compound  system  functional  remark  result
polar o-ZrO2 co-doped on the cation sublattice with Sc (6.25%) and Nb (6.25%)  stress-free, one quasi-random Zr28Sc2Nb2O64 cell, single domain, axis 1 the long one and 3 along the polarization as counted from fluorite  HSE06  not checked against measurements  piezoelectric charge constant d33 -1.6 pm/V; piezoelectric charge constant d31 -5.9 pm/V; piezoelectric charge constant d32 -2.5 pm/V; piezoelectric charge constant d15 -5.0 pm/V; piezoelectric charge constant d24 7.6 pm/V; film piezoelectric modulus d33,f under substrate clamping, along c -3.76 pm/V
o-ZrO2 (Pca21) with 6.25 cation % Sr filled layer by layer into adjacent cation planes stacked along [001] and compensating vacancies at 3.12% of the O positions  stress-free, Zr30Sr2O62 cell, single domain, axis 1 the long one and 3 along the polarization as counted from fluorite  PBEsol  not checked against measurements; functionals disagree widely  piezoelectric charge constant d33 -1.1 pm/V; film piezoelectric modulus d33,f under substrate clamping, along c -3.05 pm/V
wurtzite-type AlN substituted with calcium on 18.8% of the cation sites and compensating nitrogen vacancies on 6.25% of the nitrogen sites  stress-free, one quasi-random Al39Ca9N45 cell, single domain  HSE06  the same calculation in r2SCAN+rVV10 missed its lab check  piezoelectric charge constant d33 8.5 pm/V; piezoelectric charge constant d31 -3.4 pm/V; piezoelectric charge constant d15 -3.4 pm/V; film piezoelectric modulus d33,f under substrate clamping, along c 5.58 pm/V
polar o-Hf0.5Zr0.5O2 co-doped with cation-site V (12.5%) and anion-site N (6.25%)  stress-free, one quasi-random Hf14Zr14V4O60N4 cell, single domain, axis 1 the long one and 3 along the polarization as counted from fluorite  LDA  not checked against measurements; uncertain, as one strain is very soft  piezoelectric charge constant d33 -2.9 pm/V; piezoelectric charge constant d31 -7.9 pm/V; piezoelectric charge constant d32 -2.9 pm/V; piezoelectric charge constant d15 -8.2 pm/V; piezoelectric charge constant d24 10.4 pm/V
wurtzite AlN with Sr on 25% of the cation sites and Ti on 25% of the cation sites  stress-free, one quasi-random Al24Sr12Ti12N48 cell, single domain  r²SCAN+rVV10  this method missed its lab check  piezoelectric charge constant d33 11.9 pm/V; piezoelectric charge constant d31 -4.3 pm/V; piezoelectric charge constant d15 -4.1 pm/V; film piezoelectric modulus d33,f under substrate clamping, along c 7.65 pm/V
wurtzite AlN alloyed with Ca and Si at 4.17% and 4.17% of the cation sites, respectively  stress-free, one quasi-random Al44Ca2Si2N48 cell, single domain  HSE06  the same calculation in r2SCAN+rVV10 missed its lab check  piezoelectric charge constant d33 5.6 pm/V; piezoelectric charge constant d31 -2.3 pm/V; piezoelectric charge constant d15 -3.0 pm/V; film piezoelectric modulus d33,f under substrate clamping, along c 4.17 pm/V
wurtzite GaN with Li on 4.17% of the cation sites and P on 4.17% of the cation sites  stress-free, one quasi-random Ga44Li2P2N48 cell, single domain  r²SCAN  the same calculation in r2SCAN+rVV10 missed its lab check  piezoelectric charge constant d33 2.5 pm/V; piezoelectric charge constant d31 -1.3 pm/V; piezoelectric charge constant d15 -2.8 pm/V; film piezoelectric modulus d33,f under substrate clamping, along c 1.85 pm/V
wurtzite ZnO with uncompensated vacancies on 4.17% of the O sites  stress-free, Zn48O46 cell, single domain  HSE06  not checked against measurements; may be wrong, to judge by measurements  piezoelectric charge constant d33 9.1 pm/V; piezoelectric charge constant d31 -4.2 pm/V; piezoelectric charge constant d15 -8.3 pm/V; film piezoelectric modulus d33,f under substrate clamping, along c 5.26 pm/V
Hf0.5Zr0.5O2:In (Pca2₁, 18.8% cation-site substitution, 4.69% of O sites vacant for charge balance)  stress-free, one quasi-random Hf13Zr13In6O61 cell, single domain, axis 1 the long one and 3 along the polarization as counted from fluorite  r²SCAN+rVV10  not checked against measurements; the polar phase is strongly distorted; a more distorted form of the stress-free polar phase is lower  piezoelectric charge constant d33 -0.4 pm/V; piezoelectric charge constant d31 0.2 pm/V; piezoelectric charge constant d32 -2.1 pm/V; piezoelectric charge constant d15 0.2 pm/V; piezoelectric charge constant d24 9.1 pm/V; film piezoelectric modulus d33,f under substrate clamping, along c -1.15 pm/V
ZrO2:La (Pca2₁, 12.5% cation-site substitution, 3.12% of O sites vacant for charge balance)  stress-free, one quasi-random Zr28La4O62 cell, single domain, axis 1 the long one and 3 along the polarization as counted from fluorite  LDA  not checked against measurements; the polar phase is strongly distorted; functionals disagree widely  piezoelectric charge constant d33 -2.1 pm/V; film piezoelectric modulus d33,f under substrate clamping, along c -0.46 pm/V
Y–Ce co-doped polar o-phase HfO2 (Pca2_1) with Y on 12.5% and Ce on 6.25% of cation sites, compensated by vacancies on 3.12% of O sites  stress-free, one quasi-random Hf26Y4Ce2O62 cell, single domain, axis 1 the long one and 3 along the polarization as counted from fluorite  r²SCAN  not checked against measurements; the polar phase is strongly distorted  piezoelectric charge constant d33 -1.0 pm/V; piezoelectric charge constant d31 1.8 pm/V; piezoelectric charge constant d32 -1.7 pm/V; piezoelectric charge constant d15 3.1 pm/V; piezoelectric charge constant d24 9.8 pm/V; film piezoelectric modulus d33,f under substrate clamping, along c -1.11 pm/V
wurtzite GaN alloyed with Mg and Ta at 8.33% and 4.17% of the cation sites, respectively  stress-free, one quasi-random Ga42Mg4Ta2N48 cell, single domain  LDA  the same calculation in r2SCAN+rVV10 missed its lab check  piezoelectric charge constant d33 3.8 pm/V; piezoelectric charge constant d31 -1.8 pm/V; piezoelectric charge constant d15 -3.5 pm/V; film piezoelectric modulus d33,f under substrate clamping, along c 2.71 pm/V